[PET-OMat-S (machine-learned potential)] Ni6In2N (#225), neutral N vacancy (V(N)), 36-atom simulation cell, with respect to the elemental phases: E_f = 0.52 eV
[HSE06] W2Mo5CrN8 (P3m1), P substituting for N (site 2 of 8), 12.5% P: density of states N(E) averaged over approximately EF ± 0.4 eV = 0.297 states/eV per atom